Calculated properties

rutile TiO$_{2}$, Al-for-Ti substitution, charge 0, spin 1/2, about C1 symmetry, nucleus: Ti with 6 O at 1.82 to 2.16 Å, 2.16 Å from the atom with the most spin by r²SCAN on HSE06 geometries (remark: in a test radical the isotropic part was over 25% off the all-electron value) → isotropic part of the ⁴⁷Ti hyperfine tensor 3.51 MHz, ⁴⁷Ti anisotropic hyperfine coupling b (A∥ = a + 2b) 0.22 MHz